formula; space group; case; theory; remark; result
amorphous Ga-Zn oxide (Ga:Zn = 1:2); -; "O atom (bonded to 1 Ga and 2 Zn; 3.22 Å from the defect) at interstitial H (charge -1; as H on metal; nearest metals Zn at 1.6 Å, Ga at 2.9 Å, Zn at 3.0 Å, Zn at 3.2 Å and Ga at 3.4 Å)"; r²SCAN; "not checked against measurements; a learned potential made the glass; usually not the lowest form at this charge; without the cell's charged background, about 0.2 eV higher per unit of positive charge; with the core hole its sign may differ"; "initial-state O 1s core-level binding energy shift relative to the O average in the defect-free film -0.08 eV; initial-state ΔBE(O 1s) vs. the same atom without the defect -0.04 eV"
the reaction HCOOH* → COOH* + H* on Ru(0001) precovered with 0.6 cymene per nm²; -; 1.59 nm² cell, cymene: p-cymene; harmonic transition-state theory on rev-vdW-DF2; this method missed its lab check on clean surfaces' barriers; "log10(kf/s⁻¹) at 200 °C 10.7; log10(kf/s⁻¹) at 300 °C 11.0; log10(kf/s⁻¹) at 400 °C 11.2; log10 kb (s⁻¹ per site, unit coverages) at 300 °C 3.1"
LiAl₃; #221; O interstitial adjacent to a vacant Al site; GGA-PBEsol; "not checked against measurements; may not be converged with the cell's size"; "formation energy relative to the most stable O site in the extreme Al-rich limit, where a native defect has zero formation energy 0.93 eV; formation energy relative to the most stable O site in the extreme Li-rich limit, where a native defect has zero formation energy 0.82 eV; defect formation energy relative to the lowest-energy O site, with chemical potentials halfway between their extremes 0.87 eV"
gaseous Ni(CO)3; -; name: tricarbonylnickel; r2SCAN-D4//ωB97X-D3(BJ); -; adiabatic electron affinity Eea 1.48 eV
additional O atom in a-NbN; -; single cell, bottleneck of the minimum-barrier percolating pathway, d(Nb) = 1.97, 2.06, 2.10, 2.35 Å, no zero-point correction; r²SCAN; "not checked against measurements; a most stable site has a host atom moved to another place, and a lower one may have been missed; for H in metallic glasses such barriers are mostly above the measured ones; a learned potential made the glass"; diffusion energy barrier 2.79 eV
F/Si(100) at a coverage of 13.5 atoms/nm² (starting from the clean p(2×2) buckled-dimer surface); -; one impact of a neutral 25 eV Cl atom, along the normal, aimed 0.1 Å from the highest Si atom, closest distance of the line 1.30 Å to F 0.8 Å above the top and 1.50 Å to F 0.6 Å above the top, with the slab at 0 K, when the force on the projectile is greatest; PBEsol on r2SCAN geometries; "not checked against measurements; one trajectory, not a mean"; E_pot − E_pot(slab at rest, projectile at ∞) 12.18 eV
hydrolysis of the Si–N bond in the silicon nitride cluster model Si(OH)₃-NHSi(NH₂)₃ by water in aqueous solution; -; 3 additional explicit water molecules, pure water, associative mechanism; ωB97M-V/C-PCM//B3LYP-D4; this method missed its lab check; ΔG of the product complex vs. separated reactants (25 °C) -18.5 kJ/mol
Ge(110), with one H on each top Ge atom, after replacing 2.2 H per nm² by Br; -; 1.36 nm² cell; HSE06//r2SCAN+rVV10; r2SCAN+rVV10 missed its lab check on level shifts; vacuum-level shift ΔE_vac from the unmodified surface, with the slab-interior potential as reference 0.67 eV
tetragonal TiSrO₃; #140; Mn substituting for Ti, charge -2, spin 5/2, about Ci symmetry, nucleus: O with 1 Ti at 1.81 Å, 1 Mn at 2.08 Å and 4 Sr at 2.66 to 2.85 Å, 2.08 Å from the atom with the most spin, mean of 6 alike; r2SCAN on HSE06 geometries; "some of the distortion may be the host's own; the sign means little, as η is near 1"; ¹⁷O quadrupolar coupling constant CQ -0.41 MHz
O-site F dopant in a-InGaZnO₄ (3 K/ps quench); -; nearest neighbors of the original O atom: Zn (2.02 Å), In (2.07 Å), Zn (2.10 Å), In (2.12 Å); r²SCAN; "a learned potential made the glass; not checked against measurements; one site in one model; includes a lasting rearrangement of the glass"; Fermi level, counted upwards from the conduction band minimum, at which the ion takes two electrons and parts into a neutral O vacancy and a distant ion (charge +1) 0.86 eV
the transition state in the aqueous cleavage of the Ge-Si bond of GeH2(SiH3)-SiH3 (a cluster model of SiGe) by water; -; "no further explicit waters, etchant at 1 mol/L, direct path with no adduct; at this point: Ge-O forms, Ge-Si breaks and H transfer"; B3LYP-D4/C-PCM; -; "d(Ge–Si) for the bond to the leaving group 3.108 Å; abs(ν_imag) 214 1/cm; length of the forming Ge–O bond 2.051 Å; angle between the incoming and leaving groups at the reaction center 73 degrees"
the transition state of the gas-phase protolysis RhF6 + HN(CH3)2 → Rh(N(CH3)2)F5 + HF; -; doublet path; ωB97X-D3(BJ); spin-contaminated; "Rh-F distance (breaking bond) 2.56 Å; Mayer bond index of the breaking Rh···F bond 0.21; H-N distance (breaking bond) 1.56 Å; Mayer bond index of the breaking H···N bond 0.12; length of the forming Rh–N bond 2.64 Å; Mayer bond order (MBO) of the Rh–N bond being formed 0.25"